Simulation summary

At the DD-PBE0 on HSE06 geometries level, C<sub>O</sub>-Zr<sub>Hf</sub> in monoclinic HfO<sub>2</sub> (P2<sub>1</sub>/c) (charge -1, spin 1/2, on the O site with 4 Hf at a mean 2.20 Å, about C1 symmetry, nucleus: C with 3 Hf at 2.15 to 2.27 Å and 1 Zr at 2.18 Å, part of the defect and with the most spin) (remark: this charge is never the stable one) shows a ¹³C Fermi contact term a of 20.3 MHz, a dipolar part of the ¹³C hyperfine interaction, (A∥ − A<sub>iso</sub>)/2 of 58.5 MHz and an integrated spin magnetization in the atom's Voronoi volume of 0.693 electrons.
According to HSE06, a regular N atom (as a self-trapping site) near the interface of SiO2 on Si3N4 (within a-Si<sub>3</sub>N<sub>4</sub>, 6.2 Å beyond interface 2, first shell of 3 Si) (remark: one site in one model) has a net magnetic moment (spin only) in charge state 0 of 0.00 μ_B.
At the RPBE on rescaled r2SCAN geometries level, a free-standing 2.9 nm thick (100) film of TaC (Fm-3m) (13 atomic layers) (remark: this method missed its lab check on elements' work functions) shows a WF of 3.53 eV.
At the r2SCAN molecular dynamics level, the recoil ejection of Ga from the surface of bare GaN(10-10) (kick 25° from the outward normal at a random open azimuth to the Ga atom, which has 3 Ga-N bonds to the surface and lies 0.26 Å below the highest atom, 0.99 nm² cell at 0 K, one trajectory after a recoil of 10.73 eV) shows a pull-back force on Ga at 11.44 fs of 3.48 eV/Å, a pull-back force on Ga at 22.7 fs of 3.35 eV/Å, a pull-back force on Ga at 35.57 fs of 1.46 eV/Å, a pull-back force on Ga at 49.97 fs of 1.90 eV/Å, a pull-back force on Ga at 66.08 fs of 1.50 eV/Å and a pull-back force on Ga at 85.73 fs of 1.15 eV/Å.
According to harmonic transition-state theory on r2SCAN+rVV10//rev-vdW-DF2, the reaction SiH2I2* → SiH2I* + I* on Si-terminated MnP-type RhSi(011) (axes b < a < c) precovered with 10.1 F per nm² (1.58 nm² cell) (remark: the same calculation in rev-vdW-DF2 missed its lab check on clean surfaces' barriers; the layer has a lower arrangement that the search missed; the barrier may be too high, as the path starts above the reactants' lowest state; the surface itself rearranges; counts from the reactant's rearranged layer; the top may be too high, as its layer is in a higher form than the reactant's; may include a further rebuilding of the surface) has a log10 of the reactive sticking coefficient at 300 °C, neglecting site blocking by the layer of -23.0.
According to r2SCAN, a Ga atom (bonded to 5 O; to 4 O without the defect; 3.66 Å from the defect) at an O vacancy holding two H (charge +2; as one H on metal and a hydroxyl; the missing O was bonded to 3 Ga; nearest metals Ga at 1.7 Å, Ga at 2.1 Å, Ga at 2.9 Å, Ga at 3.3 Å and Ga at 3.4 Å) in Ga<sub>2</sub>O<sub>3</sub> in the amorphous state (remark: not checked against measurements; a learned potential made the glass; without the cell's charged background, about 0.2 eV higher per unit of positive charge; with the core hole its sign may differ) has an initial-state contribution to the Ga 1s binding energy shift from the average over Ga atoms in the defect-free film of 0.26 eV and a Ga 1s binding energy shift in the initial-state approximation, relative to the same atom without the defect of 0.12 eV.
At the DD-r2SCAN level, Ti<sub>Mg</sub>-Va<sub>Mg</sub> in rock-salt MgO (charge-state-specific ground-state geometry) (remark: the supercell may bias an open shell's anisotropy; not checked against measurements) shows a lowest principal value of the defect elastic dipole, q = -2, Fermi energy at the valence-band maximum (expansion positive) of 7.7 eV, a median eigenvalue of P<sub>ij</sub> for q = -2 and E<sub>F</sub> = E<sub>v</sub> (positive = lattice expansion) of 9.1 eV and a highest principal component of the elastic dipole tensor, P<sub>max</sub> (charge state -2, Fermi level at the valence band maximum, positive for expansion of the host) of 11.0 eV.
At the r2SCAN level, Hf migration along the hcp Ru (11-22)[1-100] symmetric tilt GB (remark: this method missed its lab check) shows a segregation energy relative to the most stable site in bulk Ru (negative = favourable) of -0.54 eV.
According to r2SCAN, (Ba,Nb)-codoped ZrO<sub>2</sub> in the non-polar Pbcn phase, with Ba on 6.25% and Nb on 12.5% of cation sites (no applied stress, one SQS realization with cell contents Zr<sub>26</sub>Nb<sub>4</sub>Ba<sub>2</sub>O<sub>64</sub>) (remark: not checked against measurements) has a relative energy with respect to the ferroelectric Pca2_1 phase of -11.6 meV per formula unit.
At the DD-PBE0 on HSE06 geometries level, Mn<sub>Zn</sub> in wurtzite ZnO (P6<sub>3</sub>mc) (charge 0, spin 5/2, about C3v symmetry, nucleus: O with 3 Zn at 1.96 to 1.97 Å and 1 Mn at 2.03 Å, 2.03 Å from the atom with the most spin, mean of 3 alike) shows an isotropic hyperfine parameter a for ¹⁷O of -6.20 MHz, an anisotropic part b of the ¹⁷O hyperfine interaction (A∥ = a<sub>iso</sub> + 2b) of -0.59 MHz, an e²qQ/h for ¹⁷O of 1.39 MHz and an integrated spin magnetization in the atom's Voronoi volume of 0.077 electrons.
At the r2SCAN level, an O atom (bonded to 4 In; 3.73 Å from the defect) at an O vacancy (charge +2; the missing O was bonded to 3 In; nearest metals In at 2.3 Å, In at 2.3 Å, In at 2.6 Å, In at 3.0 Å and In at 3.5 Å) in In<sub>2</sub>O<sub>3</sub> in the amorphous state (remark: not checked against measurements; a learned potential made the glass; includes a lasting rearrangement of the glass; without the cell's charged background, about 0.2 eV higher per unit of positive charge; with the core hole its sign may differ) shows an initial-state contribution to the O 1s binding energy shift from the average over O atoms in the defect-free film of 0.34 eV and an O 1s binding energy shift in the initial-state approximation, relative to the same atom without the defect of -0.20 eV.
At the optB86b-vdW level, a parallel bilayer of Bi2SeTe2 sliding from AbCaB CaBcA to AbCaB AbCaB stacking (stacking notation starts at the bottom, capitals mark anions) (remark: not checked against measurements) shows an in-plane lattice parameter a constrained to the monolayer value of 4.285 Å.
At the r2SCAN with a full core hole level, an O atom (neighbours Ga at 1.80 Å (which has 4 O), Ga at 1.83 Å (4 O), Zn at 1.96 Å (4 O)) in amorphous gallium-zinc oxide (1:2 Ga:Zn) (quenched sample no. 7, free of defects, convolved with a 1 eV broadening function, energies calibrated on the observed peak of ZnO) (remark: not checked against measurements; a learned potential made the glass) shows a cross section at the 1st of 2 maxima in the O K-edge NEXAFS spectrum of 1.17 Mb and a X-ray absorption cross-section σ at the 2nd of 2 O K-edge peaks of 0.45 Mb.
According to HSE06, near-interfacial oxygen vacancy in the HfO<sub>2</sub>/Ge(001) system (0.2 Å into the amorphous HfO2 from interface 2, the lower (001) face of Ge against HfO2, at a site bonded to 2 Ge + 1 Hf) (remark: one site in one model) has a net magnetic moment (spin only) in charge state -1 of 1 μ_B, a minimum Ge–Ge distance across the vacancy (q = -1) of 2.72 Å and a maximum on-site spin moment from Hirshfeld partitioning, on Ge, charge state -1 of 0.23 μ_B.
At the LAK on r2SCAN geometries level, InP (F-43m) with Ca replacing 3.12% of the In atoms (6.1×10²⁰ cm⁻³) (periodic doping, neutral charge state, lattice vectors held at pristine r2SCAN+rVV10 values, SOC off) (remark: the same calculation in HSE06 missed its lab check) shows a calculated band-gap change ΔE<sub>g</sub> for jellium hole doping of the pure host to the same carrier concentration of 0.009 eV, an optical bandgap increase of the undoped host with as many holes in a homogeneous neutralizing background of 0.324 eV, an optical mass of the pristine host at the same hole density with compensating jellium of 0.554 mₑ and an unscreened plasma energy of the pristine host with as many holes and a uniform compensating background charge of 1.24 eV.
At the transition-state theory on r2SCAN+rVV10 level, Mg/Pt(100) (single adatom) (remark: this method missed its lab check on barriers) shows a k<sub>hop</sub> per path along the easiest direction (T = 25 °C) of 0.17 s⁻¹, a k<sub>hop</sub> per path along the easiest direction (T = 100 °C) of 88 s⁻¹, a k<sub>hop</sub> per path along the easiest direction (T = 250 °C) of 110000 s⁻¹ and a k<sub>hop</sub> per path along the easiest direction (T = 400 °C) of 5.7e+06 s⁻¹.
According to r2SCAN+rVV10, the reaction BCl3(g) → BCl2* + Cl* (dissociative adsorption) at two top atoms that face each other across a trough (bare Si and bare Si) on otherwise H-covered Si(110) (1.25 nm² cell) has a new B-Si bond length in the product of 2.03 Å and a new Cl-Si bond length in the product of 2.10 Å.
According to r2SCAN ΔSCF on r2SCAN+rVV10 geometries, a C atom (bonded to 3 H and N; one of 2 alike) of intact adsorbed HNMe2 on amorphous Si<sub>3</sub>N<sub>4</sub> terminated with 4.3 F and 4.3 NH per nm² (adsorbate coverage of 0.86 per nm²) (remark: its lab check passed, but had no case like this; one small patch, and a learned potential made the glass; the surface is metastable, as it has a lower form) has a binding energy E<sub>b</sub> of the carbon 1s level with respect to the vacuum level of the surface without adsorbates (calibrated to one measured line) of 291.52 eV.
According to B3LYP-D4/C-PCM, the first transition state in the aqueous oxidation of the Si-Si bond of SiH2(NH2)-SiH3 (a cluster model of silicon-rich nitride) by HO2⁻ (3 further explicit waters, etchant at 1 mol/L, multistep oxidation; at this point: Si-O forms) has a Si–Si distance to the leaving group of 2.345 Å and an unsigned wavenumber of the imaginary mode of 53 cm^-1.
According to ωB97M-V/SMD//B3LYP-D4, H<sub>3</sub>O⁺-assisted hydrolysis of Al(NH<sub>2</sub>)<sub>2</sub>(NH<sub>3</sub>)–NHAl(NH<sub>2</sub>)<sub>2</sub>(NH<sub>3</sub>) (a cluster mimicking AlN) at the Al–N bond in water (3 extra explicit H2O, [etchant] = 1 M, hydrolysis pathway) (remark: this method missed its lab check; the metal has fewer neighbors than in many solids, so may react far more easily than its film; the metal may hold too few waters; ωB97M-V's barriers on metals are below measured ones; forms with a further bridge, which can be much lower, were left out) has a gas-phase electronic contribution to ΔG‡ at 25 °C of 60.0 kJ mol⁻¹, a solvation part of ΔG<sub>act</sub> (continuum model, T = 25 °C) of 0.8 kJ mol⁻¹, a zero-point energy contribution to the Gibbs free energy of activation at 25 °C of -6.6 kJ mol⁻¹, a thermal enthalpy contribution to the Gibbs free energy of activation at 25 °C of -0.2 kJ mol⁻¹ and a −TΔS‡ at 25 °C of -0.3 kJ mol⁻¹.
According to r2SCAN+rVV10//rev-vdW-DF2, the reaction Ir(MeCp)(cod)* → Ir(cod)* + (MeCp)* on Ir(211) precovered with 7.7 NH per nm² (1.82 nm² cell, cod: 1,5-cyclooctadiene) (remark: the same calculation in rev-vdW-DF2 missed its lab check on clean surfaces' barriers; it binds differently on the clean surface) has an E<sub>TS</sub>(covered) − E<sub>TS</sub>(clean), both relative to the gas phase of 3.84 eV.
At the r2SCAN ΔSCF on r2SCAN+rVV10 geometries level, a C atom (bonded to 2 H, C and Al; C-C 1.54 Å, C-Al 1.97 Å) of intact adsorbed AlEt2Cl on (101) face of alpha-cristobalite SiO<sub>2</sub> carrying 4.9 hydroxyls per square nanometre as single silanols (adsorbate coverage of 0.61 per nm²) (remark: its lab check passed, but had no case like this) shows a binding energy E<sub>b</sub> of the carbon 1s level with respect to the vacuum level of the surface without adsorbates (calibrated to one measured line) of 288.96 eV.
According to optB88-vdW//rev-vdW-DF2, the elementary step HI* → H* + I* on the (100) surface of CoSi terminated by both Co and Si, pre-covered with 6.0 I per nm² (lateral cell area: 1.17 nm²) (remark: not checked against measurements) has a reaction energy with each species adsorbed separately of -0.02 eV.
According to r2SCAN, a Ga atom (bonded to 4 O; 3.77 Å from the defect) at an O vacancy (charge +2; the missing O was bonded to 3 Ga; nearest metals Ga at 1.9 Å, Ga at 1.9 Å, Ga at 2.1 Å, Ga at 3.2 Å and Zn at 3.5 Å) in amorphous Ga-Zn oxide (Ga:Zn = 2:1) (remark: such values missed their lab check; a learned potential made the glass; includes a lasting rearrangement of the glass) has a ⁷¹Ga NMR quadrupolar coupling parameter C_Q of -10.7 MHz and an electric-field-gradient (EFG) asymmetry η of 0.24.